DFT results

r²SCAN gives substitutional W on the Sc sublattice at the Σ3 (112)/[1-10] STGB in L1_2 Al3Sc (Sc-site substitution at the loosest site, GB area per solute 1.64 nm²) (remark: not checked against measurements) an energy change on moving the solute from a substitutional site in bulk Al3Sc to the segregation site of -0.47 eV.